Task: estimate the PBEsol result for NaAgHgSiSeTe3 (#1).
Answer: enthalpy of formation -0.25 eV atom⁻¹

Q: What does PBEsol+D3(BJ) give for ordered Cd0.5Zn0.5Te (#122)?
A: The E − E(R3m) is -17.43 meV per atom.

Task: estimate the r²SCAN result for Ca3MgF8 (#71).
Answer: volume 14.5 Å^3/atom

Task: estimate the TPSS result for V5Mo2 (#139) (P = 2.5 GPa).
Answer: electronic DOS in a window of about ±0.2 eV centered on the Fermi energy 1.204 states/eV per atom

Task: estimate the revM06 result for CuPt-ordered Ga0.5Al0.5As.
Answer: calculated energy gap 3.18 eV

Q: What does vdW-DF3-opt2 give for ordered Hf0.5Zr0.5O2 (#115) (P = 5 GPa)?
A: The volume is 10.9 Å^3/atom.

Task: estimate the PBEsol result for scheelite yttrium orthoniobate.
Answer: enthalpy of formation -3.25 eV atom⁻¹

Q: What does LDA give for Mn6AlGaN2 (Fm-3m)?
A: The net magnetic moment μ is 0.70 μB per atom.

Task: estimate the PET-MAD-S 1.6 (machine-learned potential) result for InZr2Ti (P4/mmm).
Answer: lowest ω_opt(Γ) (< 0 if imaginary) 92.79 cm^-1

Q: What does HSE06 give for Ta4SiC (#10)?
A: The volume is 15.8 Å^3/atom.

Q: What does PBEsol give for TiBiSe2 (#187) (remark: without LO-TO splitting)?
A: The highest-frequency Γ mode without LO–TO splitting is 345 cm^-1.

Q: What does TASK give for In2GaAsBi2 (#8)?
A: The calculated energy gap is 0.00 eV.